Computed values

With r2SCAN, we obtain for monoclinic MgNi$_3$As$_2$ (C2/m) a formation energy per atom of -0.30 eV per atom.